* V$_{2}$Si (Pnma): r2SCAN meta-GGA nearest neighbours (V–Si) 2.50 Å, nearest neighbours (V–V) 2.55 Å
* Sr$_{2}$Zn$_{4}$SnSi$_{3}$ (P-4m2): r2SCAN meta-GGA nearest neighbours (Zn–Si) 2.42 Å, nearest neighbours (Zn–Sn) 2.68 Å, nearest neighbours (Sr–Si) 3.31 Å
* La2IrZn (Amm2): r2SCAN meta-GGA nearest neighbours (Ir–Zn) 2.67 Å, nearest neighbours (La–Ir) 2.99 Å, nearest neighbours (La–Zn) 3.06 Å
* BaPuS$_{3}$ (Pnma): r2SCAN+rVV10 nearest neighbours (Pu–S) 2.65 Å, nearest neighbours (Ba–S) 3.14 Å
* La$_{3}$Ru$_{3}$Zn (P2$_{1}$/m): r2SCAN meta-GGA nearest neighbours (Ru–Zn) 2.60 Å, nearest neighbours (Ru–Ru) 2.62 Å, nearest neighbours (La–Ru) 2.73 Å
* KNa$_{3}$U$_{2}$Se$_{6}$ (C2/m): r2SCAN+rVV10 nearest neighbours (U–Se) 2.69 Å, nearest neighbours (Na–Se) 2.91 Å, nearest neighbours (K–Se) 3.16 Å
* Ag$_{6}$Al$_{5}$ (P1): r2SCAN meta-GGA nearest neighbours (Ag–Al) 2.73 Å
* K2NaPaSe4 (P2/m): r2SCAN+rVV10 nearest neighbours (Pa–Se) 2.69 Å, nearest neighbours (Na–Se) 2.96 Å, nearest neighbours (K–Se) 3.19 Å